Calculated properties

| formula | symmetry | system | functional | remark | result |
|---|---|---|---|---|---|
| monoclinic ZrO2 | P21/c | oxygen self-interstitial next to substitutional silicon on the zirconium site, charge -1, spin 1/2, about C1 symmetry, nucleus: O with 1 O at 1.99 Å and 3 Zr at 2.16 to 2.17 Å, 1.99 Å from the atom with the most spin | r²SCAN on HSE06 geometries | this charge is never the stable one; in a test radical the isotropic part was over 25% off the all-electron value | ¹⁷O isotropic hyperfine coupling constant -84.2 MHz; uniaxial hyperfine constant b of the oxygen-17 nucleus (A∥ = a + 2b) -73.3 MHz |
| monoclinic HfO2 | - | substitutional silicon on the hafnium site next to substitutional niobium on the hafnium site, charge -2, spin 1/2, about C1 symmetry, nucleus: O with 3 Hf at 2.07 to 2.13 Å, 3.94 Å from the atom with the most spin | DD-PBE0 on HSE06 geometries | may be spin-contaminated | ¹⁷O isotropic hyperfine coupling constant 41.5 MHz; uniaxial hyperfine constant b of the oxygen-17 nucleus (A∥ = a + 2b) 4.45 MHz; nuclear quadrupole coupling constant of ¹⁷O 0.95 MHz; integrated spin magnetization in the atom's Voronoi volume -0.048 electrons |
| HfZrO4 | Pc | substitutional yttrium on the zirconium site next to substitutional gallium on the hafnium site, polar orthorhombic phase, Hf and Zr in alternate (001) planes, charge -1, spin 1/2, about C1 symmetry, nucleus: O with 1 Ga at 2.00 Å, 1 Hf at 2.29 Å and 1 Y at 2.42 Å, with the most spin | r²SCAN on HSE06 geometries | this charge is never the stable one; in a test radical the isotropic part was over 25% off the all-electron value | ¹⁷O isotropic hyperfine coupling constant -91.6 MHz; uniaxial hyperfine constant b of the oxygen-17 nucleus (A∥ = a + 2b) -110 MHz |
| alpha-Al2O3 | R-3c | Y on Al's site next to Zr on Al's site, charge -1, spin 1, about C1 symmetry, nucleus: O with 3 Al at 1.82 to 2.06 Å and 1 Y at 2.23 Å, 3.34 Å from the atom with the most spin | DD-PBE0 on HSE06 geometries | - | ¹⁷O isotropic hyperfine coupling constant -4.81 MHz; uniaxial hyperfine constant b of the oxygen-17 nucleus (A∥ = a + 2b) -1.45 MHz; nuclear quadrupole coupling constant of ¹⁷O 3.22 MHz; integrated spin magnetization in the atom's Voronoi volume 0.040 electrons |